Calculated properties

With vdW-DF2, we obtain for TiNi7 (space group P-6m2) (remark: doubtful: it includes the strain energy of another functional's geometry) an E$_{form}$ of -0.12 eV per atom.